Simulation summary

Q: What does DFT (r2SCAN) give for the MnP-type NiSi(010) / 4 atomic planes of rock-salt TiN(001) / MnP-type NiSi(010) junction (layers named in order from the bottom, domain matching 5:16:5 in surface cells, strain within 3%, close-packed rows offset in azimuth by 3° then 3° relative to the preceding layer) (remark: an idealized interface; a lower structure may exist)?
A: The perpendicular distance from the topmost atomic plane of the lower NiSi to the lowest atomic plane of TiN is 2.33 Å, the nearest-neighbour Si–N spacing (minimum) between the underlying NiSi and the TiN is 1.77 Å, the nearest-neighbour Si–Ti spacing (minimum) between the underlying NiSi and the TiN is 2.59 Å, the nearest-neighbour Ni–N spacing (minimum) between the underlying NiSi and the TiN is 1.89 Å and the nearest-neighbour Ni–Ti spacing (minimum) between the underlying NiSi and the TiN is 2.65 Å.